[r2SCAN on r2SCAN+rVV10 geometries] a free-standing (111) film of 5 cation layers cut from non-polar orthorhombic (Pbcn) HfO2, indexed on a 4.9 × 5.7 × 5.2 Å cell, with 4 H2O taken up on each face per 48 Å² cell (remark: not checked against measurements; some molecules are loosely bound and turn easily; sensitive to the arrangement of H): magnitude of the difference between its faces' vacuum levels = 0.42 eV
[PBEsol on r2SCAN+rVV10 geometries] a free-standing (10-10) film of 6 cation layers cut from wurtzite (P63mc) ZnO, 2×1 cell, with 5 H2O taken up on each face per 34 Å² cell (remark: not checked against measurements; some molecules are loosely bound and turn easily; sensitive to the arrangement of H): magnitude of the difference between its faces' vacuum levels = 0.01 eV
[LDA on r2SCAN+rVV10 geometries] substrate-free Hf0.5Zr0.5O2 film 6 cation layers thick, cut parallel to the (001) plane of the tetragonal P42/nmc crystal, top and bottom each with 1 NH instead of O per 26 Å² cell, alternating atomic layers of Hf and Zr, (hkl) in the 3.6 × 3.6 × 5.2 Å setting (remark: not checked against measurements; sensitive to the arrangement of H): magnitude of the difference between its faces' vacuum levels = 0.00 eV
[PBEsol on r2SCAN+rVV10 geometries] substrate-free GeO2 film (tetragonal rutile, P42/mnm) with (101) orientation and 6 layers of cations, 2×1 supercell, 2 HCl adsorbed on each surface per 46 Å² cell (remark: not checked against measurements; sensitive to the arrangement of H): magnitude of the difference between its faces' vacuum levels = 0.00 eV
[r2SCAN+rVV10] substrate-free (-201) film of beta-Ga2O3 (C2/m) made up of 6 cationic layers, 4 H2O adsorbed per side per 45 Å², (2×1) surface unit cell, indices of the 12.2 × 3.0 × 5.8 Å bulk cell (remark: not checked against measurements; some molecules are loosely bound and turn easily; sensitive to the arrangement of H): magnitude of the difference between its faces' vacuum levels = 0.01 eV, change in ionisation energy from the bare film (from the bulk band edge, mean of both faces) = -1.21 eV
[PBEsol on r2SCAN+rVV10 geometries] a free-standing (100) film of 8 cation layers cut from tetragonal (P42/nmc) ZrO2, indexed on a 3.6 × 3.6 × 5.2 Å cell, with 3 H2O taken up on each face per 37 Å² cell (remark: not checked against measurements; some molecules are loosely bound and turn easily; sensitive to the arrangement of H): magnitude of the difference between its faces' vacuum levels = 0.01 eV
[PBEsol on r2SCAN+rVV10 geometries] a free-standing (11-20) film of 10 cation layers cut from wurtzite (P63mc) GaN, with 1 NH3 taken up on each face per 29 Å² cell (remark: not checked against measurements; sensitive to the arrangement of H): magnitude of the difference between its faces' vacuum levels = 0.00 eV
[r2SCAN on r2SCAN+rVV10 geometries] a free-standing (001) film of 6 cation layers cut from θ (C2/m) Al2O3, indexed on a 11.8 × 2.9 × 5.6 Å cell, 2×1 cell, with 2 H2O taken up on each face per 34 Å² cell (remark: not checked against measurements; sensitive to the arrangement of H): magnitude of the difference between its faces' vacuum levels = 0.00 eV